Computed values

r2SCAN gives an O atom (bonded to 1 In and 2 Ga; 3.40 Å from the defect) at interstitial H (charge +1; as a hydroxyl; nearest metals In at 2.5 Å, In at 2.6 Å, In at 2.7 Å, Ga at 2.8 Å and Ga at 2.8 Å) in a-InGaO (In:Ga = 1:1) (remark: such values missed their lab check; a learned potential made the glass; includes a lasting rearrangement of the glass) a C_Q(¹⁷O) of 4.22 MHz and an asymmetry η_Q of the quadrupole coupling tensor of 0.28.
LAK on r2SCAN geometries predicts that an O atom (bonded to 3 In and 2 Zn; to 3 In and 1 Zn without the defect; 3.14 Å from the defect) at an O vacancy holding one H (charge +1; as H on metal; the missing O was bonded to 1 In and 3 Zn; nearest metals In at 2.0 Å, Zn at 2.1 Å, Zn at 2.3 Å, Zn at 3.1 Å and Zn at 3.2 Å) in amorphous In-Zn oxide (In:Zn = 1:5) (remark: such values missed their lab check; a learned potential made the glass) has a C_Q(¹⁷O) of -1.64 MHz.
r2SCAN gives an O atom (bonded to 2 Ga and 1 Zn; 3.88 Å from the defect) at an O vacancy with one H 2.9 Å away (charge -1; as H on metal; the missing O was bonded to 1 In, 1 Ga and 2 Zn; the metals nearest to the vacant site are Ga at 1.7 Å, In at 1.9 Å, Zn at 2.2 Å, Zn at 2.3 Å and In at 3.6 Å) in amorphous In-Ga-Zn oxide (In:Ga:Zn = 3:2:1) (remark: such values missed their lab check; a learned potential made the glass; it may ionize in a larger cell; metals trap two of the electrons, and in HSE06 such forms are almost never as stable as charge +1) a C_Q(¹⁷O) of 5.10 MHz and an asymmetry η_Q of the quadrupole coupling tensor of 0.56.
r2SCAN gives an O atom (bonded to 2 Ga and 1 Zn; 3.86 Å from the defect) at an O vacancy (charge 0; the missing O was bonded to 2 Ga and 1 Zn; nearest metals Ga at 1.3 Å, Ga at 1.5 Å, Zn at 3.1 Å, Ga at 3.9 Å and In at 3.9 Å) in amorphous InGaZnO4 of low density (5.24 g/cm³) (remark: such values missed their lab check; a learned potential made the glass) a C_Q(¹⁷O) of 5.38 MHz and an asymmetry η_Q of the quadrupole coupling tensor of 0.38.
r2SCAN with semicore states predicts that an O atom (bonded to 2 Ga and 1 Zn at 1.84 to 1.91 Å) in a-GaZnO (Ga:Zn = 1:2) (pristine, quenched model 5) (remark: such values missed their lab check; a learned potential made the glass) has a C_Q(¹⁷O) of 4.68 MHz.
LAK on r2SCAN geometries gives an O atom (bonded to 1 In and 3 Zn; 3.32 Å from the defect) at an O vacancy holding two H (charge +2; as one H on metal and a hydroxyl; the missing O was bonded to 2 In and 2 Zn; nearest metals Zn at 1.9 Å, In at 2.4 Å, Zn at 2.7 Å, In at 2.7 Å and Zn at 3.1 Å) in a-InZnO (In:Zn = 1:2) (remark: such values missed their lab check; a learned potential made the glass) a C_Q(¹⁷O) of -2.35 MHz.
r2SCAN predicts that an O atom (bonded to 1 Ga and 2 Zn; 3.05 Å from the defect) at an O vacancy (charge 0; the missing O was bonded to 1 Ga and 3 Zn; nearest metals Zn at 1.6 Å, Ga at 1.6 Å, Zn at 1.8 Å, Ga at 3.0 Å and Zn at 3.0 Å) in amorphous Ga-Zn oxide (Ga:Zn = 1:1) (remark: such values missed their lab check; a learned potential made the glass) has a C_Q(¹⁷O) of 3.39 MHz and an asymmetry η_Q of the quadrupole coupling tensor of 0.73.
LAK on r2SCAN geometries gives an O atom (bonded to 1 In, 1 Ga and 1 Zn; 2.59 Å from the defect) at interstitial H (charge -1; as H on metal; nearest metals In at 1.8 Å, In at 2.1 Å, Zn at 2.2 Å, Zn at 2.4 Å and Zn at 3.2 Å) in amorphous multicomponent oxide with In, Ga and Zn cations in a mole ratio of 1:1:4 (remark: such values missed their lab check; a learned potential made the glass; usually not the lowest form at this charge) a C_Q(¹⁷O) of 3.50 MHz.